Simulation summary

crystal	symmetry	system	observed	theory	theoretical band gap [eV]
chalcopyrite LiGaTe₂	-	-	band gap 2.41 eV (chalcopyrite, single crystal, 298 K)	HSE06 hybrid DFT	2.4
wurtzite AlN	P63mc	+2.4% biaxial strain in the (0001) plane	unstrained AlN (adamantine, P63mc): band gap 6.2 eV (300 K)	revPBE	3.7